| formula | space group | functional | electron effective mass [m_0] |
|---|---|---|---|
| Cs₃Ag₂Cl₃Br₂ | #139 | mTASK | 0.40 |